Relaxed structures from a DFT study of interstitial H in amorphous In-Hf-Zn oxide (In:Hf:Zn = 3:1:2)

They can include metastable forms and reference structures, such as a clean host or a free molecule. Learned potentials proposed many of the starting structures, and made any amorphous part.

A periodic cell (HHf10In30O85Zn20, charge +1), relaxed in r2SCAN:
146
Lattice="12.2085 0 0 0 12.2085 0 0 0 12.2085" pbc="T T T"
O 10.333 1.306 0.103
O 5.656 6.292 0.08
O 11.719 11.231 0.196
O 5.446 11.438 0.161
O 7.146 1.842 0.473
Zn 9.038 5.578 0.575
O 6.772 8.957 0.641
O 0.4 8.36 0.726
Zn 7.326 12.139 0.894
Zn 3.817 3.035 0.982
O 2.863 11.061 1.001
O 3.754 1.158 1.069
O 1.263 5.658 1.117
Zn 0.803 3.684 1.179
O 5.468 3.812 1.468
O 9.41 9.057 1.579
In 2.337 9.159 1.555
O 0.535 1.215 1.683
O 7.948 4.598 1.885
In 11.21 10.023 1.931
Hf 6.048 5.708 2.01
Hf 10.661 1.238 2.13
Hf 4.697 11.735 2.067
O 10.247 6.108 2.212
O 11.394 3.35 2.256
Zn 1.711 12.087 2.307
In 0.013 6.881 2.412
O 4.537 9.487 2.377
Hf 6.921 2.816 2.53
O 2.431 3.393 2.529
O 6.707 11.253 2.51
O 8.885 2.067 2.644
O 7.217 7.237 2.63
Hf 6.634 9.261 2.734
Zn 2.539 5.398 2.787
O 4.227 6.257 2.79
O 0.858 10.432 2.839
Zn 9.789 4.32 2.909
O 10.15 11.63 2.853
O 5.55 1.317 3.061
O 1.982 7.959 3.269
In 9.227 7.572 3.353
Zn 3.553 2.007 3.482
O 3.277 12.201 3.489
O 11.245 8.408 3.553
O 6.134 4.597 3.809
O 0.785 5.382 3.757
In 0.501 3.113 3.946
In 3.981 7.949 4.006
O 8.271 9.348 4.085
O 11.162 1.551 4.211
O 5.76 8.841 4.579
In 0.733 9.348 4.643
O 7.258 2.608 4.682
O 9.523 4.08 4.819
In 9.458 10.842 4.752
In 9.203 1.932 4.938
O 1.629 1.519 4.982
Zn 4.578 4.326 4.979
In 6.045 1.04 5.246
O 4.208 2.378 5.321
O 8.404 6.743 5.307
In 7.514 4.802 5.446
Zn 12.177 0.527 5.463
O 11.434 10.839 5.491
O 8.259 0.115 5.643
O 2.477 10.156 5.602
In 2.98 12.176 5.553
In 0.85 5.751 5.811
Zn 7.272 8.498 5.768
O 0.334 3.63 5.95
O 2.857 4.851 5.856
O 3.833 7.413 5.998
O 0.569 7.866 6.083
O 4.958 11.637 6.074
Zn 10.572 3.864 6.488
O 5.511 5.14 6.523
In 2.351 2.898 6.748
O 8.961 8.984 6.765
In 4.05 9.422 6.818
O 9.973 1.951 6.969
O 11.197 5.631 6.951
In 9.672 6.987 7.023
O 0.325 0.453 7.393
O 6.356 1.627 7.385
O 7.946 4.038 7.379
Zn 11.4 10.979 7.445
Hf 3.704 6.078 7.502
O 6.064 9.001 7.461
O 2.95 0.937 7.553
H 6.45 9.883 7.756
In 8.296 0.662 7.896
In 5.898 3.618 7.931
O 1.567 6.069 7.913
In 4.999 0.164 8.131
Hf 0.819 8.108 8.06
O 2.991 8.138 8.242
O 3.772 3.906 8.32
O 0.76 10.136 8.255
O 9.818 11.394 8.446
In 11.407 1.9 8.525
O 1.046 3.139 8.53
O 11.021 8.04 8.547
O 3.523 10.823 8.513
O 6.882 11.307 8.521
Zn 0.086 4.953 8.628
In 9.236 9.415 8.766
Hf 1.718 11.944 8.8
O 8.879 6.396 8.889
O 5.111 6.379 9.031
O 10.701 3.786 9.1
Zn 6.205 7.936 9.217
In 8.624 4.371 9.332
O 8.924 1.432 9.824
O 11.899 0.377 9.929
O 6.575 3.796 9.98
O 7.665 8.947 10.026
In 2.46 3.28 10.061
Zn 10.372 6.869 10.106
In 3.126 9.161 10.056
O 5.194 0.611 10.185
O 1.116 8.14 10.183
O 2.204 1.119 10.386
O 5.118 9.173 10.461
In 6.427 10.859 10.534
O 12.012 5.83 10.589
O 1.927 10.795 10.635
In 4.951 5.15 10.73
O 2.753 5.402 10.668
O 10.25 9.691 10.713
In 9.967 11.943 10.725
Zn 11.241 4.03 11.041
Zn 5.917 2.205 11.127
In 0.112 9.696 11.156
O 4.184 3.233 11.283
O 9.344 4.165 11.422
In 3.594 0.006 11.518
Hf 1.503 6.603 11.537
O 0.671 3.115 11.551
Zn 8.757 2.323 11.66
O 9.273 7.098 11.687
O 8.238 11.155 11.703
In 0.422 0.973 11.801
Hf 8.594 8.932 11.993
O 3.08 8.02 12.066
Zn 5.109 8.183 12.199

A periodic cell (HHf10In30O85Zn20, charge +1), relaxed in HSE06:
146
Lattice="12.2085 0 0 0 12.2085 0 0 0 12.2085" pbc="T T T"
O 10.328 1.285 0.102
O 5.639 6.276 0.095
O 11.76 11.22 0.198
O 5.441 11.451 0.154
O 7.136 1.846 0.471
Zn 9.038 5.58 0.565
O 6.782 8.956 0.644
O 0.412 8.351 0.726
Zn 7.313 12.136 0.878
Zn 3.838 3.012 0.973
O 2.876 11.032 0.999
O 3.724 1.141 1.073
O 1.256 5.664 1.119
Zn 0.819 3.674 1.183
O 5.452 3.813 1.515
In 2.337 9.146 1.557
O 9.423 9.076 1.574
O 0.532 1.205 1.664
O 7.939 4.594 1.87
In 11.222 10.028 1.921
Hf 6.058 5.704 2.028
Hf 10.675 1.257 2.131
Hf 4.694 11.718 2.067
O 10.242 6.106 2.223
O 11.416 3.352 2.275
Zn 1.715 12.071 2.281
In 0.003 6.873 2.407
O 4.557 9.485 2.385
Hf 6.925 2.81 2.531
O 2.419 3.393 2.535
O 6.705 11.25 2.503
O 8.9 2.089 2.641
O 7.238 7.238 2.623
Hf 6.651 9.259 2.735
Zn 2.533 5.405 2.78
O 4.238 6.24 2.833
O 0.855 10.422 2.84
O 10.168 11.642 2.832
Zn 9.785 4.311 2.909
O 5.546 1.314 3.058
O 2.013 7.975 3.275
In 9.237 7.577 3.357
Zn 3.547 1.995 3.474
O 11.259 8.399 3.536
O 3.273 12.197 3.486
O 6.173 4.606 3.829
O 0.786 5.403 3.766
In 0.514 3.118 3.954
In 3.999 7.944 4.016
O 8.298 9.355 4.093
O 11.158 1.558 4.215
O 5.787 8.808 4.563
In 0.739 9.343 4.636
O 7.265 2.591 4.673
In 9.463 10.884 4.699
O 9.519 4.069 4.822
In 9.205 1.935 4.949
O 1.631 1.519 4.987
Zn 4.593 4.349 4.987
In 6.017 1.08 5.249
O 4.2 2.409 5.306
O 8.433 6.728 5.306
Zn 12.177 0.522 5.456
In 7.531 4.806 5.451
O 11.416 10.836 5.479
In 2.98 12.18 5.547
O 8.291 0.121 5.647
O 2.462 10.176 5.62
In 0.858 5.765 5.812
Zn 7.277 8.495 5.774
O 0.354 3.643 5.942
O 2.857 4.864 5.87
O 3.827 7.432 6.011
O 0.58 7.878 6.086
O 4.955 11.682 6.061
Zn 10.593 3.869 6.467
O 5.511 5.152 6.539
In 2.368 2.906 6.745
O 8.917 8.918 6.828
In 4 9.418 6.846
O 11.206 5.638 6.947
O 9.979 1.959 6.976
In 9.661 6.961 7.048
O 0.328 0.443 7.39
O 6.35 1.637 7.388
O 7.932 4.046 7.377
Zn 11.393 10.981 7.437
O 2.947 0.94 7.545
Hf 3.703 6.076 7.504
O 6.018 9.027 7.46
H 6.412 9.9 7.75
In 8.288 0.651 7.892
In 5.897 3.626 7.932
O 1.565 6.081 7.91
In 4.992 0.171 8.121
Hf 0.807 8.108 8.068
O 3.777 3.904 8.322
O 2.975 8.14 8.265
O 0.746 10.136 8.267
O 9.799 11.382 8.44
In 11.437 1.903 8.498
O 1.064 3.139 8.525
O 3.518 10.828 8.499
O 6.858 11.322 8.524
Zn 0.091 4.948 8.62
O 11.014 8.04 8.558
In 9.24 9.41 8.784
Hf 1.724 11.938 8.797
O 8.905 6.343 8.901
O 5.097 6.384 9.046
O 10.708 3.759 9.095
Zn 6.182 7.961 9.206
In 8.632 4.333 9.324
O 8.868 1.417 9.827
O 11.871 0.396 9.923
O 6.573 3.801 9.967
O 7.664 8.946 10.027
In 2.464 3.273 10.063
Zn 10.371 6.854 10.117
In 3.12 9.158 10.07
O 5.165 0.599 10.177
O 1.108 8.144 10.193
O 2.191 1.111 10.389
O 5.108 9.186 10.466
In 6.416 10.864 10.527
O 12.021 5.822 10.58
O 1.938 10.792 10.628
In 4.946 5.152 10.732
O 2.749 5.388 10.682
O 10.255 9.718 10.716
In 9.945 11.956 10.699
Zn 11.249 4.024 11.025
Zn 5.918 2.196 11.095
In 0.115 9.698 11.155
O 4.191 3.235 11.275
O 9.35 4.16 11.413
In 3.584 0.004 11.523
Hf 1.502 6.603 11.538
O 0.673 3.105 11.556
Zn 8.758 2.321 11.672
O 9.28 7.116 11.695
O 8.225 11.158 11.68
In 0.401 0.972 11.789
Hf 8.598 8.948 11.992
O 3.077 8.02 12.062
Zn 5.119 8.177 12.196

A periodic cell (HHf10In30O85Zn20, charge +1), relaxed in r2SCAN:
146
Lattice="12.2085 0 0 0 12.2085 0 0 0 12.2085" pbc="T T T"
O 10.307 1.204 0.12
O 5.611 6.35 0.156
Zn 5.068 8.263 0.209
O 5.423 11.579 0.214
O 11.907 11.208 0.283
O 7.157 1.863 0.485
Zn 9.024 5.591 0.539
O 6.823 9.021 0.63
O 0.436 8.305 0.69
Zn 3.78 3.074 1.046
O 2.875 11.075 1.027
Zn 7.417 12.19 1.006
O 3.677 1.199 1.123
O 1.286 5.64 1.109
Zn 0.756 3.695 1.187
O 5.461 3.814 1.499
O 9.455 8.994 1.472
In 2.31 9.17 1.532
O 0.522 1.243 1.717
O 7.953 4.599 1.881
In 11.2 10.016 1.925
Hf 10.649 1.186 2.15
Hf 6.034 5.708 2.056
O 10.25 6.111 2.142
Hf 4.68 11.803 2.088
O 4.543 9.369 2.236
O 11.345 3.329 2.259
Zn 1.682 12.08 2.302
In 0.023 6.877 2.397
O 6.679 11.284 2.54
O 8.848 1.981 2.644
Hf 6.923 2.831 2.567
O 2.393 3.385 2.582
O 7.189 7.248 2.661
Hf 6.626 9.285 2.692
Zn 2.519 5.394 2.816
Zn 9.785 4.348 2.896
O 4.226 6.214 2.883
O 0.866 10.41 2.853
O 10.139 11.585 2.9
O 5.515 1.349 3.076
O 1.967 7.937 3.238
In 9.235 7.592 3.259
O 11.24 8.404 3.536
O 3.263 12.151 3.525
Zn 3.471 1.98 3.565
O 0.748 5.373 3.749
O 6.196 4.59 3.845
In 0.496 3.069 3.928
In 3.935 7.977 4.01
O 8.255 9.336 4.012
O 11.177 1.516 4.223
O 5.682 8.956 4.556
O 7.266 2.574 4.711
In 0.749 9.341 4.653
O 9.507 4.045 4.791
In 9.209 1.877 4.909
In 9.479 10.742 4.856
O 1.65 1.461 5.006
Zn 4.611 4.351 4.991
In 6.01 1.049 5.263
O 4.209 2.406 5.348
O 8.463 6.752 5.33
Zn 12.173 0.498 5.515
In 7.566 4.786 5.511
O 11.488 10.816 5.539
Zn 7.236 8.33 5.592
O 2.608 9.995 5.595
In 2.951 12.041 5.582
O 8.278 0.091 5.699
In 0.86 5.732 5.8
O 0.366 3.609 5.926
O 2.885 4.863 5.859
O 3.93 7.375 5.993
O 0.556 7.845 6.061
O 4.976 11.622 6.113
Zn 10.595 3.868 6.433
O 5.571 5.133 6.548
O 9.192 9.182 6.565
In 2.366 2.889 6.738
In 4.345 9.362 6.809
O 10.017 1.996 6.948
O 11.169 5.625 6.886
In 9.826 7.186 6.989
O 0.261 0.425 7.441
O 6.301 1.655 7.398
O 7.941 3.926 7.44
O 6.382 8.71 7.363
O 2.909 0.895 7.542
Hf 3.736 6.079 7.508
Zn 11.254 10.872 7.527
In 8.315 0.922 7.878
O 1.597 6.077 7.89
In 5.871 3.635 8.001
Hf 0.916 8.124 8.026
In 4.934 0.209 8.147
O 3.114 8.109 8.239
In 8.085 9.884 8.161
O 3.756 3.882 8.32
O 0.731 10.147 8.256
O 9.624 11.383 8.412
In 11.439 1.949 8.54
O 1.038 3.185 8.522
O 11.192 7.848 8.518
O 3.573 10.782 8.497
Zn 0.057 5.044 8.612
O 6.88 11.52 8.642
O 8.671 6.479 8.71
Zn 6.861 7.275 8.766
Hf 1.69 11.923 8.8
O 5.198 6.326 9.034
O 10.705 3.855 9.091
In 8.639 4.402 9.347
O 8.966 1.514 9.818
O 11.854 0.352 9.931
O 6.567 3.849 10.039
O 7.546 8.926 9.954
In 3.175 9.147 10.033
In 2.434 3.309 10.073
Zn 10.329 7.101 10.051
O 5.114 0.711 10.21
O 1.168 8.17 10.155
H 5.931 8.905 10.172
O 2.14 1.143 10.376
O 2.74 5.448 10.635
O 11.978 5.9 10.607
O 5.16 9.36 10.615
O 1.986 10.795 10.619
In 9.909 11.876 10.573
In 6.399 11.147 10.651
In 4.92 5.216 10.794
O 10.287 9.702 10.785
Zn 11.242 4.11 11.034
In 0.133 9.714 11.138
Zn 5.885 2.294 11.211
O 4.14 3.29 11.339
O 9.339 4.165 11.415
Hf 1.469 6.631 11.528
In 3.51 0.067 11.556
O 0.626 3.124 11.556
O 9.155 7.064 11.552
Zn 8.794 2.309 11.684
O 8.225 11.215 11.71
In 0.338 0.983 11.815
Hf 8.617 8.961 11.862
O 3.101 8.066 12.021

A periodic cell (HHf10In30O85Zn20, charge +1), relaxed in HSE06:
146
Lattice="12.2085 0 0 0 12.2085 0 0 0 12.2085" pbc="T T T"
O 10.308 1.166 0.122
O 5.561 6.329 0.199
Zn 5.078 8.253 0.249
O 5.418 11.592 0.208
O 12.052 11.194 0.328
O 7.149 1.853 0.485
Zn 9.037 5.599 0.512
O 6.874 9.038 0.637
O 0.461 8.29 0.7
Zn 7.388 12.159 0.981
O 3.643 1.222 1.052
Zn 3.796 3.092 1.051
O 1.27 5.64 1.113
O 2.946 11.031 1.074
Zn 0.762 3.668 1.194
O 9.52 8.997 1.446
O 5.467 3.818 1.525
In 2.345 9.123 1.538
O 0.523 1.233 1.709
O 7.948 4.609 1.843
In 11.238 10.021 1.931
Hf 6.056 5.689 2.081
O 10.239 6.113 2.147
Hf 4.669 11.957 2.073
Hf 10.665 1.188 2.156
O 4.558 9.035 2.164
O 11.349 3.325 2.271
Zn 1.666 12.031 2.259
In 0.005 6.875 2.393
O 6.599 11.291 2.538
O 8.872 1.996 2.639
Hf 6.949 2.834 2.568
O 2.355 3.388 2.571
O 7.193 7.253 2.671
Hf 6.6 9.281 2.687
Zn 2.463 5.403 2.817
Zn 9.776 4.347 2.896
O 0.9 10.361 2.866
O 10.18 11.581 2.905
O 5.464 1.429 3.061
O 4.248 6.012 3.093
In 9.238 7.621 3.227
O 2.002 7.883 3.236
O 11.25 8.395 3.535
O 3.249 12.18 3.52
Zn 3.359 2.014 3.623
O 0.701 5.378 3.768
O 6.308 4.568 3.851
In 0.458 3.097 3.954
In 3.969 7.887 4.011
O 8.261 9.354 3.977
O 11.182 1.519 4.232
O 5.659 8.972 4.546
O 7.284 2.509 4.692
In 0.766 9.321 4.66
O 9.497 4.024 4.792
In 9.218 1.856 4.922
Zn 4.601 4.488 4.926
In 9.498 10.727 4.858
O 1.66 1.482 5.012
In 5.907 1.164 5.275
O 4.187 2.522 5.334
O 8.463 6.761 5.335
Zn 12.178 0.488 5.51
In 7.588 4.805 5.522
O 11.5 10.799 5.542
Zn 7.235 8.357 5.581
O 2.591 10.019 5.628
In 2.94 12.039 5.579
O 8.379 0.072 5.736
In 0.846 5.746 5.813
O 0.368 3.62 5.944
O 2.855 4.904 5.888
O 3.922 7.39 6.011
O 0.575 7.85 6.07
O 4.966 11.702 6.078
Zn 10.584 3.881 6.435
O 5.562 5.153 6.538
O 9.146 9.17 6.555
In 2.386 2.919 6.742
In 4.318 9.349 6.816
O 11.159 5.641 6.887
O 10.023 2.01 6.967
In 9.803 7.187 6.993
O 0.282 0.416 7.437
O 6.296 1.677 7.406
O 7.928 3.945 7.429
O 6.359 8.723 7.357
O 2.919 0.904 7.531
Hf 3.721 6.079 7.52
Zn 11.264 10.882 7.535
In 8.319 0.911 7.859
O 1.58 6.097 7.911
In 5.866 3.661 7.989
Hf 0.897 8.128 8.043
In 4.942 0.212 8.131
In 8.063 9.894 8.146
O 3.758 3.891 8.322
O 3.103 8.107 8.255
O 0.733 10.153 8.287
O 9.614 11.372 8.406
In 11.481 1.954 8.511
O 1.06 3.186 8.528
O 11.164 7.876 8.502
O 3.594 10.775 8.466
Zn 0.057 5.037 8.61
O 6.87 11.523 8.633
O 8.668 6.453 8.709
Zn 6.859 7.282 8.763
Hf 1.72 11.917 8.791
O 5.193 6.323 9.047
O 10.705 3.831 9.079
In 8.636 4.375 9.335
O 8.898 1.501 9.817
O 11.83 0.377 9.927
O 7.56 8.931 9.939
O 6.562 3.857 10.019
Zn 10.323 7.074 10.028
In 3.192 9.119 10.04
In 2.442 3.299 10.084
O 5.093 0.69 10.197
O 1.143 8.177 10.163
H 5.948 8.909 10.203
O 2.134 1.128 10.375
In 9.879 11.899 10.53
O 2.728 5.431 10.649
O 11.97 5.894 10.591
O 5.172 9.355 10.634
O 2.044 10.784 10.612
In 6.384 11.152 10.638
In 4.911 5.224 10.8
O 10.319 9.777 10.822
Zn 11.246 4.101 11.012
Zn 5.882 2.288 11.183
In 0.157 9.726 11.151
O 4.15 3.305 11.332
O 9.34 4.155 11.396
In 3.501 0.025 11.541
Hf 1.459 6.631 11.528
O 9.165 7.089 11.542
O 0.622 3.112 11.558
Zn 8.794 2.297 11.693
O 8.207 11.222 11.676
In 0.32 0.983 11.806
Hf 8.644 8.989 11.853
O 3.079 8.048 11.981

A periodic cell (HHf10In30O85Zn20, charge +1), relaxed in r2SCAN:
146
Lattice="12.2085 0 0 0 12.2085 0 0 0 12.2085" pbc="T T T"
O 10.311 1.18 0.125
O 5.631 6.294 0.171
O 5.401 11.459 0.166
O 11.98 11.209 0.343
O 7.147 1.868 0.48
Zn 8.99 5.589 0.571
O 6.799 9.002 0.603
O 0.435 8.298 0.69
Zn 7.351 12.168 0.905
Zn 3.783 3.052 1.05
O 2.838 11.087 1.008
O 3.743 1.176 1.085
O 1.307 5.637 1.113
Zn 0.767 3.702 1.195
O 5.433 3.836 1.541
O 9.449 9.03 1.521
In 2.311 9.174 1.498
O 0.535 1.281 1.736
O 7.934 4.606 1.925
In 11.209 10.027 1.95
Hf 5.996 5.737 2.118
Hf 4.682 11.772 2.066
Hf 10.648 1.199 2.154
O 10.247 6.111 2.171
O 11.352 3.341 2.264
O 4.524 9.533 2.346
Zn 1.668 12.082 2.297
In 0.02 6.863 2.396
O 6.694 11.285 2.493
O 8.865 2.017 2.648
Hf 6.922 2.834 2.552
O 2.43 3.401 2.602
O 7.205 7.258 2.639
Hf 6.623 9.29 2.676
Zn 2.56 5.441 2.828
Zn 9.785 4.343 2.913
O 4.226 6.353 2.945
O 0.87 10.422 2.885
O 10.154 11.602 2.919
O 5.525 1.34 3.095
O 1.938 7.947 3.21
In 9.232 7.594 3.285
Zn 3.527 1.986 3.548
O 3.261 12.181 3.5
O 11.244 8.393 3.553
O 0.779 5.368 3.746
In 0.521 3.046 3.913
O 6.151 4.61 3.887
In 3.854 8.21 4.013
O 8.25 9.356 3.998
O 11.18 1.52 4.231
O 5.729 8.893 4.569
In 0.727 9.323 4.647
O 7.268 2.596 4.704
O 9.516 4.055 4.812
In 9.477 10.756 4.843
In 9.212 1.893 4.913
O 1.639 1.416 5.039
Zn 4.583 4.313 5.039
In 6.027 1.058 5.265
O 8.451 6.747 5.344
O 4.191 2.39 5.37
O 2.782 9.879 5.436
Zn 12.15 0.5 5.539
In 7.567 4.782 5.511
O 11.493 10.795 5.545
In 2.977 12.01 5.546
Zn 7.293 8.382 5.633
O 8.272 0.101 5.695
In 0.849 5.702 5.801
H 5.016 6.863 5.815
O 0.362 3.591 5.911
O 2.867 4.86 5.936
O 4.154 7.277 6.003
O 0.714 7.818 6.044
O 4.989 11.632 6.115
Zn 10.599 3.867 6.456
O 9.146 9.149 6.525
O 5.534 5.151 6.569
In 2.322 2.84 6.743
O 11.185 5.636 6.891
In 4.385 9.433 6.868
O 10.001 2.001 6.953
In 9.758 7.136 7.06
O 6.308 1.671 7.4
O 7.94 3.969 7.449
O 6.341 8.788 7.405
O 0.229 0.435 7.465
O 2.91 0.867 7.532
Zn 11.286 10.854 7.533
Hf 3.653 5.979 7.673
In 8.312 0.91 7.888
In 5.895 3.655 8.015
O 1.563 6.05 7.962
Hf 0.89 8.111 8.03
O 3.122 8.075 8.148
In 8.139 9.898 8.146
In 4.96 0.212 8.163
O 0.812 10.143 8.154
O 3.757 3.892 8.368
O 9.663 11.38 8.399
O 1.025 3.143 8.529
O 11.176 7.942 8.492
O 3.583 10.776 8.472
In 11.367 1.919 8.601
Zn 0.031 5.007 8.632
O 6.904 11.514 8.649
O 8.823 6.467 8.83
Hf 1.677 11.934 8.794
O 10.699 3.848 9.116
O 5.14 6.287 9.105
Zn 6.299 7.821 9.2
In 8.631 4.461 9.371
O 9.069 1.516 9.792
O 11.868 0.303 9.954
Zn 10.321 7.087 10.045
O 7.694 9.017 9.972
In 3.171 9.14 9.996
In 2.402 3.287 10.102
O 6.572 3.799 10.052
O 1.201 8.172 10.144
O 5.122 0.642 10.21
O 2.138 1.132 10.388
O 5.152 9.104 10.412
O 2.743 5.424 10.635
O 11.981 5.916 10.618
O 1.978 10.783 10.588
In 6.359 10.838 10.614
In 9.9 11.85 10.578
In 4.937 5.131 10.845
O 10.333 9.716 10.842
Zn 11.226 4.134 11.061
Zn 5.877 2.207 11.18
In 0.163 9.716 11.175
O 4.131 3.234 11.341
O 9.326 4.159 11.448
In 3.527 0.03 11.53
Hf 1.487 6.626 11.533
O 0.613 3.123 11.564
O 9.193 7.078 11.624
Zn 8.802 2.295 11.672
O 8.203 11.201 11.675
In 0.344 0.973 11.83
Hf 8.657 8.961 11.899
O 3.108 8.031 12.055
Zn 5.133 8.183 12.192

A periodic cell (HHf10In30O85Zn20, charge +1), relaxed in HSE06:
146
Lattice="12.2085 0 0 0 12.2085 0 0 0 12.2085" pbc="T T T"
O 10.304 1.167 0.137
O 5.613 6.278 0.184
O 5.397 11.481 0.162
O 12.033 11.197 0.355
O 7.135 1.872 0.484
Zn 8.992 5.594 0.555
O 6.812 9.002 0.601
O 0.445 8.283 0.683
Zn 7.334 12.165 0.892
Zn 3.805 3.024 1.044
O 2.856 11.052 1.005
O 3.699 1.155 1.092
O 1.291 5.639 1.114
Zn 0.781 3.683 1.201
O 9.465 9.05 1.51
In 2.303 9.158 1.493
O 5.415 3.835 1.592
O 0.526 1.266 1.723
O 7.923 4.6 1.907
In 11.21 10.046 1.952
Hf 6.01 5.729 2.13
Hf 4.674 11.754 2.067
Hf 10.658 1.211 2.167
O 10.24 6.107 2.18
O 11.37 3.341 2.286
O 4.544 9.519 2.344
Zn 1.67 12.061 2.266
In 0.01 6.855 2.39
O 6.684 11.281 2.488
Hf 6.923 2.825 2.556
O 2.409 3.396 2.604
O 7.224 7.257 2.629
O 8.877 2.037 2.653
Hf 6.641 9.289 2.672
Zn 2.548 5.442 2.816
Zn 9.775 4.331 2.909
O 0.865 10.409 2.888
O 10.17 11.611 2.929
O 4.233 6.325 2.972
O 5.513 1.337 3.092
O 1.967 7.959 3.209
In 9.242 7.606 3.268
Zn 3.508 1.973 3.543
O 11.257 8.383 3.534
O 3.254 12.173 3.499
O 0.778 5.39 3.755
In 0.524 3.052 3.925
O 6.19 4.626 3.911
In 3.881 8.192 4
O 8.275 9.358 3.994
O 11.178 1.531 4.243
O 5.749 8.86 4.546
In 0.734 9.311 4.637
O 7.27 2.571 4.694
O 9.503 4.044 4.813
In 9.481 10.763 4.845
In 9.211 1.89 4.923
O 1.645 1.414 5.043
Zn 4.595 4.346 5.048
In 5.987 1.099 5.267
O 4.181 2.424 5.355
O 8.465 6.744 5.359
Zn 12.155 0.485 5.526
In 7.583 4.795 5.52
O 2.78 9.896 5.453
O 11.487 10.781 5.545
In 2.98 12.01 5.542
Zn 7.301 8.382 5.637
O 8.315 0.101 5.707
In 0.858 5.713 5.802
H 5.015 6.891 5.847
O 0.379 3.6 5.907
O 2.863 4.867 5.952
O 4.145 7.29 6.008
O 0.726 7.827 6.045
O 4.987 11.667 6.102
Zn 10.612 3.875 6.433
O 9.115 9.135 6.546
O 5.528 5.168 6.591
In 2.337 2.845 6.737
O 11.198 5.642 6.884
In 4.349 9.428 6.883
O 10.002 2.011 6.965
In 9.761 7.131 7.071
O 6.304 1.676 7.405
O 7.925 3.973 7.441
O 6.304 8.81 7.403
O 0.244 0.423 7.458
O 2.916 0.87 7.523
Zn 11.284 10.859 7.538
Hf 3.652 5.975 7.681
In 8.311 0.909 7.883
In 5.895 3.66 8.013
O 1.564 6.063 7.962
Hf 0.887 8.114 8.035
In 8.119 9.907 8.146
In 4.962 0.21 8.154
O 3.116 8.082 8.168
O 0.804 10.145 8.177
O 3.767 3.897 8.375
O 9.646 11.383 8.392
O 1.052 3.142 8.522
O 11.174 7.946 8.485
O 3.579 10.781 8.461
In 11.414 1.922 8.561
Zn 0.035 5.003 8.623
O 6.892 11.515 8.649
O 8.871 6.411 8.827
Hf 1.693 11.928 8.792
O 10.712 3.813 9.111
O 5.118 6.301 9.129
Zn 6.25 7.859 9.197
In 8.644 4.42 9.357
O 8.984 1.507 9.806
O 11.836 0.337 9.949
O 6.569 3.807 10.037
Zn 10.33 7.055 10.041
O 7.686 9.018 9.963
In 3.162 9.139 10.008
In 2.408 3.277 10.107
O 5.101 0.627 10.2
O 1.191 8.178 10.153
O 2.129 1.123 10.392
O 5.136 9.13 10.427
O 11.99 5.902 10.604
O 1.987 10.782 10.583
In 6.348 10.851 10.611
In 9.869 11.874 10.55
O 2.737 5.402 10.656
In 4.932 5.13 10.846
O 10.338 9.767 10.853
Zn 11.236 4.12 11.045
Zn 5.884 2.199 11.147
In 0.161 9.719 11.177
O 4.141 3.233 11.335
O 9.333 4.158 11.433
In 3.517 0.029 11.535
Hf 1.485 6.625 11.534
O 0.616 3.109 11.57
O 9.209 7.102 11.627
Zn 8.799 2.298 11.688
O 8.186 11.206 11.655
In 0.317 0.971 11.824
Hf 8.665 8.98 11.887
O 3.103 8.028 12.048
Zn 5.139 8.178 12.196
